Calculations on B2 PtAl (Pm-3m) with DFT-r2SCAN yield a density of states within about 0.2 eV of the Fermi energy of 0.317 states/eV per atom. With MACE-MPA-0 (machine-learned potential), we obtain for InZnScC$_2$ (P$\bar{4}$m2) a lowest zone-center optical phonon frequency (negative if imaginary) of 17.76 cm⁻¹.